Cu in Fm3̄m, cleavage fracture along a (111) sheet of He_i defects, helium sheet concentration 4.52/nm², equivalent to 1 in every 4 primitive planar cells, neutral supercell, split at an interlayer distance of 2.06 Å by DFT (r2SCAN) (remark: the guests' form in the crystal is probably only metastable) -> rigid separation energy (at a rigid opening of 2.2 Å) 1.260 J/m², rigid separation energy (rigidly separated, far apart) 1.446 J/m²